Relaxed structures from a DFT study of a free-standing (101) film of 6 cation layers cut from tetragonal (P42/nmc) ZrO2; indexed on a 3.6 × 3.6 × 5.2 Å cell, bare, doped with 1 Be for Zr and 1 O vacancy per 45 Å² cell

They can include metastable forms, forms that only their symmetry keeps from distorting, and reference structures, such as a clean host or a free molecule. Many lattices were held, and may come from another functional. Learned potentials proposed many of the starting structures, and made any amorphous part.

A film (1 Be, 47 O and 23 Zr atoms), relaxed in r2SCAN+rVV10:
71
Lattice="7.1895 0 0 3.5947 6.3247 0 0 0 30.6" pbc="T T F"
O 3.631 0.217 6.995
O 7.227 0.218 6.995
O 5.391 3.714 7.203
O 8.985 3.715 7.201
Zr 3.6 4.663 7.818
Zr 7.195 4.664 7.817
Zr 1.765 1.403 7.935
Zr 5.36 1.406 7.938
O 3.58 2.291 8.501
O 7.178 2.289 8.505
O 5.408 5.853 8.754
O 9.003 5.853 8.754
O 3.606 4.444 9.906
O 7.199 4.444 9.904
O 1.789 1.66 10.162
O 5.38 1.664 10.158
Zr 3.583 2.558 10.755
Zr 7.18 2.556 10.756
Zr 5.388 5.685 10.813
Zr 8.981 5.679 10.811
O 3.593 0.232 11.395
O 7.182 0.237 11.383
O 5.398 3.787 11.656
O 8.99 3.79 11.661
O 3.593 2.361 12.847
O 7.194 2.36 12.853
O 5.384 5.936 13.141
O 8.988 5.927 13.156
Zr 3.592 0.484 13.734
Zr 7.186 0.486 13.729
Zr 5.389 3.624 13.732
Zr 8.986 3.632 13.752
O 7.176 4.493 14.322
O 3.604 4.476 14.353
O 1.807 1.746 14.621
O 5.381 1.758 14.622
O 3.605 0.304 15.815
O 7.179 0.309 15.788
O 5.402 3.864 16.121
O 8.975 3.902 16.079
Zr 1.789 1.578 16.687
Zr 5.386 1.62 16.705
Zr 3.606 4.75 16.687
Zr 7.186 4.748 16.681
O 7.212 2.428 17.324
O 3.557 2.458 17.276
O 9.029 6.007 17.539
O 5.347 6.049 17.567
O 7.137 4.623 18.74
O 3.703 4.57 18.806
O 5.354 1.857 19.028
O 1.812 1.739 19.207
Zr 8.936 5.851 19.551
Zr 3.581 2.696 19.743
Zr 7.152 2.717 19.729
Zr 5.319 5.836 19.681
O 7.014 0.306 20.402
O 3.711 0.334 20.452
O 8.954 4.068 20.522
O 5.573 3.948 20.643
O 7.381 2.427 21.701
O 3.402 2.541 21.723
O 5.329 6.002 21.893
Be 6.01 4.592 22.003
Zr 8.973 3.606 22.608
Zr 7.223 0.619 22.68
Zr 3.468 0.721 22.655
O 7.294 4.866 22.836
O 3.045 5.021 23.107
O 5.32 1.053 23.207
O 1.79 1.65 23.605

A film (1 Be, 47 O and 23 Zr atoms), relaxed in r2SCAN+rVV10:
71
Lattice="7.1895 0 0 3.5947 6.3247 0 0 0 30.6" pbc="T T F"
O 3.648 0.245 6.999
O 7.234 0.248 6.999
O 5.393 3.747 7.201
O 8.986 3.741 7.205
Zr 3.606 4.692 7.821
Zr 7.198 4.691 7.821
Zr 1.756 1.439 7.942
Zr 5.352 1.427 7.935
O 3.583 2.321 8.502
O 7.171 2.319 8.509
O 5.412 5.882 8.756
O 9.011 5.88 8.758
O 3.609 4.472 9.91
O 7.205 4.474 9.908
O 1.788 1.695 10.159
O 5.377 1.686 10.166
Zr 3.584 2.587 10.758
Zr 7.174 2.585 10.762
Zr 5.386 5.706 10.814
Zr 8.981 5.714 10.816
O 3.585 0.259 11.403
O 7.189 0.268 11.385
O 5.403 3.819 11.665
O 8.989 3.814 11.659
O 3.607 2.393 12.848
O 7.182 2.39 12.86
O 8.989 5.965 13.141
O 5.38 5.952 13.162
Zr 3.588 0.514 13.73
Zr 7.185 0.515 13.735
Zr 8.983 3.656 13.733
Zr 5.388 3.661 13.763
O 7.202 4.528 14.325
O 3.576 4.5 14.364
O 1.809 1.788 14.614
O 5.378 1.768 14.627
O 3.565 0.337 15.819
O 7.203 0.334 15.791
O 5.409 3.935 16.076
O 8.965 3.88 16.133
Zr 1.815 1.64 16.697
Zr 5.393 1.589 16.693
Zr 3.578 4.771 16.7
Zr 7.192 4.784 16.684
O 7.16 2.431 17.346
O 3.64 2.503 17.258
O 5.344 6.024 17.542
O 9.008 6.072 17.57
O 7.224 4.617 18.75
O 3.483 4.605 18.832
O 1.854 1.901 18.976
O 5.374 1.79 19.213
Zr 7.244 2.682 19.646
Zr 5.417 5.856 19.552
Zr 9.015 5.833 19.744
Zr 3.608 2.727 19.762
O 3.448 0.365 20.417
O 7.397 0.436 20.369
O 8.803 3.938 20.647
O 5.381 4.103 20.575
O 3.774 2.544 21.741
O 7.115 2.583 21.78
O 9.082 6.186 21.756
Be 7.967 3.91 21.975
Zr 3.763 0.656 22.614
Zr 7.133 0.631 22.67
Zr 5.297 3.639 22.65
O 7.071 4.852 22.83
O 1.882 1.018 23.088
O 4.066 5.045 23.204
O 5.408 1.669 23.601

A film (1 Be, 47 O and 23 Zr atoms), relaxed in r2SCAN+rVV10:
71
Lattice="7.1895 0 0 3.5947 6.3247 0 0 0 30.6" pbc="T T F"
O 3.592 0.223 7.008
O 7.184 0.223 7.003
O 5.411 3.717 7.211
O 9.002 3.72 7.207
Zr 3.607 4.669 7.825
Zr 7.204 4.667 7.825
Zr 1.833 1.406 7.943
Zr 5.426 1.408 7.947
O 3.616 2.298 8.507
O 7.216 2.292 8.514
O 5.396 5.856 8.76
O 8.996 5.854 8.762
O 3.608 4.449 9.915
O 7.198 4.449 9.911
O 1.823 1.659 10.169
O 5.411 1.667 10.162
Zr 3.615 2.562 10.759
Zr 7.213 2.56 10.762
Zr 5.41 5.687 10.819
Zr 9.006 5.679 10.82
O 3.618 0.232 11.405
O 7.204 0.243 11.387
O 5.41 3.785 11.66
O 8.997 3.791 11.664
O 3.603 2.365 12.848
O 7.215 2.363 12.86
O 5.405 5.935 13.14
O 9.014 5.922 13.161
Zr 3.617 0.485 13.727
Zr 7.21 0.486 13.732
Zr 5.412 3.626 13.733
Zr 9.007 3.63 13.763
O 7.193 4.499 14.325
O 3.629 4.47 14.363
O 1.828 1.737 14.624
O 5.398 1.756 14.612
O 3.641 0.307 15.817
O 7.195 0.303 15.788
O 5.43 3.849 16.129
O 8.986 3.903 16.073
Zr 1.814 1.557 16.69
Zr 5.391 1.608 16.694
Zr 3.628 4.74 16.696
Zr 7.203 4.754 16.68
O 7.235 2.4 17.342
O 3.566 2.472 17.255
O 9.051 5.992 17.537
O 5.387 6.039 17.566
O 7.172 4.585 18.745
O 3.722 4.574 18.828
O 5.351 1.868 18.973
O 1.833 1.758 19.208
Zr 8.978 5.824 19.548
Zr 7.152 2.651 19.641
Zr 5.379 5.802 19.741
Zr 3.598 2.695 19.757
O 3.757 0.332 20.414
O 6.998 0.405 20.364
O 5.593 3.905 20.642
O 9.012 4.071 20.571
O 3.432 2.512 21.735
O 7.281 2.551 21.775
O 5.312 6.153 21.753
Be 6.428 3.878 21.971
Zr 3.443 0.623 22.61
Zr 9.097 3.606 22.645
Zr 7.262 0.6 22.666
O 7.322 4.819 22.828
O 5.323 0.987 23.084
O 3.137 5.014 23.196
O 1.798 1.637 23.597

A film (1 Be, 47 O and 23 Zr atoms), relaxed in r2SCAN+rVV10:
71
Lattice="7.1895 0 0 3.5947 6.3247 0 0 0 30.3" pbc="T T F"
O 3.722 0.251 7.012
O 7.251 0.267 7.034
O 9.035 3.745 7.23
O 5.436 3.771 7.221
Zr 3.654 4.701 7.845
Zr 7.24 4.707 7.845
Zr 5.404 1.411 7.959
Zr 1.798 1.476 7.965
O 3.629 2.324 8.527
O 7.217 2.344 8.53
O 5.466 5.907 8.764
O 9.048 5.88 8.799
O 3.668 4.483 9.927
O 7.236 4.49 9.938
O 1.83 1.708 10.179
O 5.43 1.697 10.19
Zr 3.633 2.597 10.776
Zr 7.22 2.602 10.78
Zr 5.441 5.722 10.819
Zr 9.026 5.723 10.865
O 3.631 0.282 11.421
O 7.243 0.273 11.412
O 5.441 3.828 11.677
O 9.037 3.825 11.688
O 3.646 2.406 12.872
O 7.209 2.398 12.878
O 5.444 5.951 13.163
O 9.034 6.003 13.176
Zr 7.259 0.524 13.736
Zr 5.452 3.678 13.748
Zr 3.617 0.531 13.771
Zr 9.067 3.63 13.787
O 7.262 4.516 14.345
O 3.66 4.539 14.357
O 1.853 1.789 14.645
O 5.382 1.785 14.66
O 7.318 0.375 15.803
O 3.437 0.288 15.862
O 9.086 3.897 16.094
O 5.463 3.963 16.136
Zr 7.336 4.746 16.649
Zr 5.485 1.704 16.691
Zr 3.669 4.833 16.674
Zr 1.861 1.502 16.851
O 3.688 2.415 17.348
O 7.26 2.518 17.3
O 9.039 6.122 17.418
O 5.129 6.066 17.896
O 3.354 4.552 18.741
O 7.444 4.676 18.684
O 5.526 1.849 19.036
O 1.874 2.078 19.119
Be 4.601 5.513 19.361
Zr 8.977 5.937 19.469
Zr 7.286 2.896 19.573
Zr 3.734 2.695 19.656
O 5.307 4.248 20.209
O 7.2 0.2 20.369
O 3.953 0.551 20.567
O 8.896 4.214 20.742
O 6.916 2.651 21.64
O 3.809 2.757 21.806
O 5.493 6.082 22.037
Zr 5.437 4.135 22.222
Zr 7.322 0.732 22.4
Zr 3.597 0.767 22.523
Zr 9.049 3.858 22.667
O 3.54 4.938 23.11
O 5.474 0.843 23.213
O 7.341 4.848 23.151
O 1.784 1.895 23.288

A film (1 Be, 47 O and 23 Zr atoms), relaxed in r2SCAN+rVV10:
71
Lattice="7.1895 0 0 3.5947 6.3247 0 0 0 30.7" pbc="T T F"
O 3.597 0.225 7.02
O 7.202 0.223 7.014
O 5.357 3.715 7.226
O 8.948 3.724 7.222
Zr 3.566 4.672 7.839
Zr 7.162 4.671 7.838
Zr 1.724 1.406 7.957
Zr 5.317 1.42 7.962
O 3.541 2.3 8.523
O 7.142 2.291 8.531
O 5.372 5.858 8.776
O 8.973 5.86 8.772
O 3.576 4.451 9.929
O 7.159 4.452 9.924
O 1.754 1.66 10.188
O 5.341 1.671 10.181
Zr 3.544 2.566 10.78
Zr 7.145 2.564 10.783
Zr 5.352 5.685 10.836
Zr 8.947 5.686 10.826
O 3.561 0.23 11.426
O 7.144 0.242 11.407
O 5.366 3.789 11.688
O 8.949 3.801 11.671
O 3.522 2.362 12.861
O 7.188 2.362 12.877
O 5.348 5.949 13.16
O 8.955 5.922 13.17
Zr 3.563 0.484 13.74
Zr 7.145 0.483 13.739
Zr 8.951 3.64 13.764
Zr 5.356 3.653 13.774
O 7.146 4.507 14.333
O 3.568 4.482 14.36
O 5.331 1.765 14.596
O 1.778 1.736 14.658
O 7.057 0.29 15.807
O 3.627 0.285 15.858
O 5.373 3.91 16.144
O 8.941 3.953 16.101
Zr 5.372 1.512 16.662
Zr 1.8 1.597 16.697
Zr 3.542 4.748 16.764
Zr 7.159 4.747 16.76
O 3.545 2.465 17.23
O 7.218 2.456 17.254
O 5.265 6.083 17.604
O 9.021 6.016 17.772
O 5.378 1.902 18.814
O 6.91 4.55 18.809
O 3.693 4.461 18.864
O 1.815 1.905 19.12
Be 5.487 0.282 19.29
Zr 7.132 2.658 19.496
Zr 5.211 5.643 19.639
Zr 3.656 2.56 19.656
O 6.969 0.494 20.125
O 4.103 0.354 20.231
O 5.294 3.727 20.632
O 7.616 2.784 21.484
O 3.142 2.403 21.638
O 5.444 6.052 21.763
Zr 3.987 0.304 22.227
O 9.366 5.621 22.208
Zr 7.3 0.851 22.315
Zr 5.497 3.807 22.654
O 5.458 1.731 22.887
Zr 9.144 3.55 22.908
O 7.215 4.753 23.273
O 3.828 4.116 23.619
O 1.261 1.818 23.686

A film (1 Be, 47 O and 23 Zr atoms), relaxed in r2SCAN+rVV10:
71
Lattice="7.1895 0 0 3.5947 6.3247 0 0 0 30.7" pbc="T T F"
O 3.517 0.253 7.014
O 7.119 0.256 7.016
O 5.361 3.746 7.22
O 8.954 3.754 7.216
Zr 3.555 4.7 7.836
Zr 7.151 4.7 7.836
Zr 1.799 1.436 7.953
Zr 5.394 1.449 7.956
O 3.572 2.329 8.518
O 7.173 2.328 8.525
O 5.339 5.888 8.772
O 8.935 5.889 8.769
O 3.556 4.482 9.925
O 7.138 4.482 9.922
O 1.778 1.69 10.182
O 5.367 1.702 10.176
Zr 3.57 2.596 10.775
Zr 7.171 2.594 10.778
Zr 5.365 5.715 10.831
Zr 8.959 5.717 10.823
O 3.572 0.262 11.421
O 7.156 0.272 11.403
O 5.357 3.82 11.685
O 8.943 3.832 11.667
O 3.522 2.393 12.856
O 7.188 2.394 12.873
O 5.357 5.98 13.157
O 8.963 5.954 13.166
Zr 3.571 0.516 13.737
Zr 7.154 0.515 13.735
Zr 5.364 3.685 13.771
Zr 8.959 3.672 13.758
O 7.153 4.539 14.329
O 3.575 4.513 14.356
O 5.335 1.798 14.593
O 1.781 1.769 14.655
O 7.062 0.323 15.804
O 3.633 0.318 15.855
O 5.38 3.945 16.142
O 8.948 3.986 16.099
Zr 5.378 1.546 16.661
Zr 1.806 1.631 16.694
Zr 3.549 4.782 16.763
Zr 7.167 4.781 16.759
O 3.551 2.498 17.227
O 7.224 2.489 17.252
O 5.271 6.118 17.603
O 9.026 6.051 17.77
O 5.383 1.937 18.814
O 6.917 4.584 18.808
O 3.7 4.497 18.862
O 1.821 1.94 19.119
Be 5.492 0.317 19.289
Zr 7.137 2.692 19.496
Zr 5.219 5.68 19.639
Zr 3.66 2.597 19.655
O 6.974 0.529 20.124
O 4.106 0.389 20.231
O 5.3 3.764 20.631
O 7.621 2.819 21.483
O 3.148 2.441 21.636
O 5.449 6.089 21.763
Zr 3.99 0.341 22.227
O 9.37 5.66 22.209
Zr 7.305 0.888 22.315
Zr 5.502 3.843 22.654
O 5.462 1.769 22.888
Zr 9.148 3.587 22.907
O 7.219 4.79 23.272
O 3.832 4.153 23.618
O 1.267 1.856 23.686

A film (1 Be, 47 O and 23 Zr atoms), relaxed in r2SCAN+rVV10:
71
Lattice="7.1895 0 0 3.5947 6.3247 0 0 0 30.7" pbc="T T F"
O 10.277 6.128 7.022
O 3.587 0.37 7.134
O 5.587 3.65 7.246
O 8.995 3.585 7.639
Zr 5.529 1.198 7.923
Zr 3.818 4.512 7.991
Zr 7.198 4.737 8.032
Zr 2.125 1.546 8.231
O 5.393 5.849 8.737
O 7.255 1.775 8.815
O 3.902 2.416 8.794
O 8.577 6.013 9.182
O 6.767 4.123 9.95
O 3.591 4.653 10.036
O 2.093 1.569 10.331
Zr 5.516 5.666 10.89
O 5.442 1.677 10.974
Zr 7.418 2.445 10.98
Zr 3.726 2.766 11.059
Zr 9.228 5.854 11.169
O 0.302 0.374 11.709
O 9.002 3.835 11.686
O 7.23 6.067 11.823
O 4.978 4.085 12.126
O 3.143 2.124 12.955
O 7.201 2.636 13.039
O 9.268 5.894 13.339
Zr 9.089 3.646 13.889
Zr 3.835 0.462 13.953
O 5.427 6.023 13.959
Zr 7.299 0.753 14.106
Zr 5.612 3.874 14.127
O 5.387 1.863 14.646
O 7.465 4.711 14.691
O 3.624 4.098 14.8
O 1.316 2.107 15.197
O 6.659 0.124 15.971
O 3.595 0.675 15.985
O 5.688 3.87 16.308
Zr 5.455 1.696 16.831
Zr 7.256 5.14 16.943
O 8.949 4.037 16.982
Zr 3.783 4.742 16.972
Zr 1.988 1.936 17.272
O 3.836 2.726 17.534
O 5.334 6.18 17.536
O 7.11 2.028 18.043
O 4.814 0.153 18.132
O 6.678 4.525 18.845
O 3.501 5.155 18.978
O 2.204 1.732 19.401
Zr 5.344 5.955 19.677
Zr 6.936 2.871 20.012
Zr 9.123 6.065 20.004
O 5.157 1.832 20.165
Be 3.499 1.848 20.454
O 8.609 4.119 20.602
O 3.384 0.223 20.941
O 7.383 0.488 20.872
O 5.518 4.29 21.034
O 3.322 2.58 21.979
O 7.29 2.644 22.213
O 9.033 5.929 22.249
Zr 8.971 3.899 22.522
Zr 3.624 0.584 22.934
Zr 7.103 0.672 22.922
Zr 5.353 3.708 22.888
O 3.74 4.818 23.439
O 7.002 4.874 23.487
O 1.768 0.944 23.647
O 5.318 1.701 23.678

A film (1 Be, 47 O and 23 Zr atoms), relaxed in r2SCAN+rVV10:
71
Lattice="7.1895 0 0 3.5947 6.3247 0 0 0 30.7" pbc="T T F"
O 0.338 0.041 7.007
O 3.657 0.201 7.163
O 9.004 3.721 7.259
O 5.442 3.594 7.362
Zr 7.272 4.583 7.924
Zr 1.762 1.205 8.009
Zr 3.62 4.596 7.956
Zr 5.266 1.459 8.095
O 7.205 2.125 8.613
O 3.524 2.308 8.638
O 9.134 5.848 8.827
O 5.479 5.744 8.942
O 7.39 4.325 9.957
O 3.62 4.416 10.071
O 5.352 1.637 10.261
O 1.797 1.562 10.351
Zr 3.547 2.521 10.907
Zr 7.189 2.486 10.85
Zr 8.992 5.604 10.898
Zr 5.342 5.698 11.002
O 3.625 0.115 11.515
O 7.133 0.222 11.572
O 5.479 3.736 11.709
O 9.051 3.76 11.839
O 3.647 2.274 12.969
O 7.265 2.36 12.985
O 5.39 5.906 13.25
O 8.982 5.821 13.454
Zr 5.422 3.53 13.74
Zr 3.589 0.435 13.926
Zr 7.191 0.484 13.949
Zr 8.901 3.565 13.962
O 3.731 4.343 14.526
O 7.041 4.389 14.664
O 1.786 1.669 14.806
O 5.496 1.809 14.799
O 3.746 0.313 15.936
Be 3.2 4.841 15.92
O 7.025 0.024 15.968
O 9.145 3.998 16.141
Zr 5.551 1.318 16.933
O 7.201 2.547 16.924
Zr 2.002 1.699 16.959
Zr 7.353 4.763 16.971
O 3.9 2.466 17.417
O 5.631 6.184 17.8
O 8.756 5.872 17.949
O 6.831 4.271 18.849
O 1.864 2.364 18.967
O 5.742 1.719 19.128
O 3.656 4.691 19.357
Zr 3.865 2.663 19.602
Zr 5.567 5.601 19.833
Zr 9.292 5.973 19.986
Zr 7.37 2.722 20.117
O 3.694 0.489 20.242
O 0.4 0.598 20.544
O 5.477 3.687 20.843
O 8.507 4.308 20.951
O 3.149 2.578 21.569
O 5.598 0.21 22.08
O 5.696 5.906 22.082
O 7.232 2.52 22.21
Zr 3.723 0.921 22.585
Zr 0.396 0.504 22.705
Zr 9.036 3.703 22.896
Zr 5.647 3.848 22.923
O 3.659 4.811 23.34
O 1.917 1.686 23.66
O 4.86 2.203 23.693
O 7.406 4.658 23.671

A film (1 Be, 47 O and 23 Zr atoms), relaxed in r2SCAN+rVV10:
71
Lattice="7.1895 0 0 3.5947 6.3247 0 0 0 30.6" pbc="T T F"
O 7.051 0.274 6.995
O 3.578 0.292 7.061
O 5.384 3.763 7.225
O 8.949 3.768 7.205
Zr 3.562 4.73 7.843
Zr 7.155 4.702 7.842
Zr 5.407 1.425 7.966
Zr 1.831 1.485 7.954
O 3.566 2.399 8.508
O 7.211 2.327 8.558
O 5.305 5.923 8.731
O 8.977 5.863 8.803
O 7.08 4.505 9.908
O 3.628 4.505 9.967
O 5.359 1.731 10.137
O 1.825 1.657 10.189
Zr 3.584 2.61 10.754
Zr 7.203 2.589 10.777
Zr 5.367 5.728 10.81
Zr 8.994 5.698 10.862
O 3.621 0.268 11.44
O 7.143 0.343 11.362
O 8.907 3.821 11.628
O 5.416 3.768 11.691
O 3.429 2.437 12.849
O 7.329 2.382 12.943
O 5.335 5.997 13.058
O 9.022 5.877 13.201
Zr 3.576 0.516 13.634
Zr 5.397 3.663 13.72
Zr 7.177 0.514 13.805
Zr 8.968 3.541 13.857
O 7.091 4.565 14.323
O 5.323 1.792 14.465
O 3.692 4.503 14.459
O 1.881 1.639 14.837
O 3.768 0.336 15.726
O 6.913 0.374 15.836
O 8.911 3.998 15.963
O 5.491 3.658 16.302
Be 2.44 1.204 16.369
Zr 5.25 1.527 16.593
Zr 3.501 4.793 16.617
Zr 7.168 4.844 16.606
O 3.376 2.275 17.208
O 5.479 6.191 17.317
O 8.928 5.941 17.595
O 7.097 4.402 18.601
O 5.568 1.934 18.709
O 3.641 4.578 18.683
O 1.702 1.837 19.193
Zr 3.619 2.596 19.393
Zr 5.441 5.898 19.419
Zr 9.031 5.806 19.639
O 3.674 0.432 19.831
Zr 7.164 2.719 19.77
O 7.203 0.357 20.254
O 5.388 3.95 20.459
O 8.789 4.036 20.587
O 3.511 2.524 21.498
O 7.042 2.501 21.806
O 5.542 6.1 21.806
O 5.356 0.002 21.91
Zr 7.377 0.513 22.396
Zr 5.387 3.815 22.527
Zr 3.665 0.9 22.647
Zr 8.894 3.755 22.617
O 3.552 4.789 23.101
O 7.199 4.658 23.281
O 1.75 1.831 23.401
O 4.951 2.129 23.605

A film (1 Be, 47 O and 23 Zr atoms), relaxed in r2SCAN+rVV10:
71
Lattice="7.1895 0 0 3.5947 6.3247 0 0 0 30.5" pbc="T T F"
O 3.451 0.338 7.006
O 7.181 0.373 7.116
O 9.021 3.87 7.232
O 5.369 3.809 7.261
Zr 3.582 4.772 7.861
Zr 7.197 4.807 7.891
Zr 1.854 1.467 7.982
Zr 5.484 1.594 8.017
O 7.233 2.502 8.519
O 3.617 2.383 8.62
O 5.427 5.932 8.824
O 8.892 5.996 8.781
O 3.557 4.601 9.921
O 7.201 4.573 10.029
O 1.768 1.738 10.205
O 5.475 1.77 10.198
Zr 3.607 2.67 10.803
Zr 7.23 2.683 10.807
Zr 5.4 5.784 10.885
Zr 9.003 5.778 10.852
O 3.613 0.436 11.37
O 7.196 0.309 11.543
O 5.291 3.871 11.686
O 9.082 3.857 11.685
O 7.193 2.549 12.876
O 3.605 2.444 13.012
O 5.508 5.999 13.155
O 8.887 5.963 13.16
Zr 3.609 0.57 13.721
Zr 7.214 0.544 13.78
Zr 5.398 3.653 13.812
Zr 8.967 3.708 13.813
O 3.611 4.711 14.064
O 7.15 4.507 14.585
O 5.591 1.714 14.656
O 1.639 1.807 14.684
O 3.587 0.504 15.818
Be 3.604 4.77 15.781
O 0.164 0.099 15.899
O 9.271 4.162 15.947
O 4.936 3.79 15.972
Zr 1.706 1.325 16.702
Zr 5.233 1.774 16.682
Zr 7.425 4.829 16.656
O 7.193 2.669 17.173
O 3.475 2.359 17.599
O 5.627 5.851 17.633
O 8.8 6.056 17.635
O 1.585 1.578 19.05
O 7.233 4.674 19.037
O 5.521 1.695 19.056
Zr 7.186 2.726 19.455
Zr 3.566 2.558 19.596
Zr 8.885 5.899 19.647
Zr 5.497 5.853 19.655
O 5.039 3.898 20.215
O 9.312 3.888 20.207
O 3.586 0.613 20.315
O 7.176 0.057 20.436
O 7.18 2.693 21.469
O 3.579 2.572 21.883
O 5.689 5.699 21.888
O 8.677 5.703 21.891
Zr 7.179 0.388 22.511
Zr 3.585 0.7 22.546
Zr 5.471 3.685 22.455
Zr 8.875 3.687 22.453
O 1.647 1.515 23.214
O 5.52 1.522 23.213
O 3.59 4.771 23.175
O 7.179 4.173 23.494

A film (1 Be, 47 O and 23 Zr atoms), relaxed in r2SCAN+rVV10:
71
Lattice="7.1895 0 0 3.5947 6.3247 0 0 0 30.6" pbc="T T F"
O 3.346 0.328 7.02
O 7.149 0.412 7.169
O 5.335 3.82 7.323
O 8.992 3.923 7.261
Zr 3.539 4.8 7.906
Zr 7.169 4.832 7.943
Zr 1.832 1.461 8.008
Zr 5.489 1.665 8.08
O 7.235 2.545 8.575
O 3.578 2.386 8.658
O 8.845 6.044 8.817
O 5.384 5.958 8.888
O 3.512 4.613 9.957
O 7.165 4.611 10.083
O 5.45 1.831 10.246
O 1.748 1.751 10.285
Zr 3.563 2.699 10.847
Zr 7.219 2.719 10.892
Zr 8.97 5.806 10.881
Zr 5.387 5.851 10.947
O 3.61 0.463 11.45
O 7.147 0.323 11.586
O 5.28 3.913 11.741
O 9.043 3.915 11.736
O 7.257 2.523 12.926
O 3.491 2.486 13.054
O 8.887 5.983 13.227
O 5.443 6.133 13.199
Zr 3.611 0.599 13.806
Zr 7.149 0.551 13.83
Zr 5.308 3.735 13.805
Zr 8.991 3.782 13.886
O 3.607 4.755 14.147
O 7.088 4.604 14.449
O 5.483 1.796 14.559
O 1.616 1.838 14.856
O 3.745 0.46 15.924
O 5.247 3.804 16.069
O 9.042 4.358 16.09
O 6.918 0.311 16.202
Zr 5.355 1.835 16.632
Zr 7.013 4.767 16.555
Zr 1.721 1.491 16.839
Be 2.976 5.176 16.807
O 7.235 2.769 17.264
O 3.517 2.312 17.58
O 5.558 5.965 17.58
O 3.022 4.873 18.41
O 5.768 1.344 18.76
O 7.446 4.915 18.837
O 1.531 1.673 19.064
Zr 3.444 2.936 19.482
Zr 7.127 2.908 19.455
O 5.226 3.879 19.644
Zr 5.568 5.965 19.63
Zr 9.078 5.92 19.744
O 3.651 0.85 20.256
O 8.994 3.757 20.536
O 3.79 6.267 20.678
O 6.715 2.449 21.423
O 3.841 2.856 21.804
O 6.087 5.483 21.774
O 8.848 5.87 21.924
Zr 3.689 0.882 22.355
Zr 7.106 0.616 22.596
Zr 9.223 3.851 22.598
Zr 5.668 3.723 22.687
O 1.799 1.596 22.974
O 3.7 4.937 23.344
O 5.434 1.567 23.466
O 7.459 3.968 23.58

A film (1 Be, 47 O and 23 Zr atoms), relaxed in r2SCAN+rVV10:
71
Lattice="7.1895 0 0 3.5947 6.3247 0 0 0 30.7" pbc="T T F"
O 7.681 6.227 6.989
O 7.172 0.468 7.089
O 5.174 3.751 7.206
O 8.961 3.689 7.609
Zr 5.236 1.304 7.876
Zr 6.945 4.614 7.966
Zr 3.57 4.842 7.986
Zr 1.44 1.646 8.194
O 6.859 2.518 8.747
O 5.369 5.953 8.698
O 3.504 1.882 8.765
O 9.375 6.111 9.139
O 4.018 4.23 9.911
O 7.155 4.753 10.011
O 1.474 1.664 10.293
O 5.315 1.786 10.905
Zr 3.337 2.553 10.898
Zr 5.249 5.754 10.871
Zr 7.024 2.862 11.053
Zr 8.742 5.975 11.115
O 8.96 3.947 11.598
O 3.278 0.483 11.67
O 3.535 6.18 11.789
O 5.818 4.199 12.157
O 7.615 2.228 12.925
O 3.587 2.757 12.943
O 8.686 6.001 13.305
Zr 8.886 3.8 13.761
Zr 3.488 0.927 13.937
Zr 6.98 0.511 13.99
O 5.379 6.132 13.964
Zr 5.201 3.98 14.212
O 5.388 1.915 14.597
O 3.346 4.76 14.554
O 7.242 4.271 14.885
O 2.182 2.281 15.038
O 3.771 0.458 15.936
O 7.163 0.753 16.035
O 5.227 3.793 16.439
Zr 5.404 1.499 16.799
Zr 1.816 1.518 16.916
Zr 7.143 4.854 16.963
O 7.642 2.9 17.478
Be 4.078 3.971 17.468
O 3.456 2.542 17.623
O 8.841 5.847 17.694
O 5.673 6.014 17.684
O 3.844 4.652 18.842
O 5.573 1.87 18.855
O 7.07 4.628 19.222
O 1.748 1.527 19.294
Zr 7.256 2.633 19.746
Zr 9.071 5.684 19.738
Zr 5.377 5.774 19.811
Zr 3.644 2.589 19.874
O 3.889 0.544 20.414
O 7.065 0.358 20.534
O 9.174 3.771 20.457
O 5.214 3.692 20.764
O 7.319 2.587 21.784
O 5.516 6.048 21.9
O 3.373 2.394 22.038
O 8.956 5.654 22.105
Zr 3.757 0.389 22.607
Zr 7.267 0.529 22.713
Zr 8.933 3.532 22.708
Zr 5.384 3.642 22.797
O 5.456 1.605 23.386
O 3.747 4.706 23.403
O 7.076 4.612 23.481
O 1.436 1.686 23.711
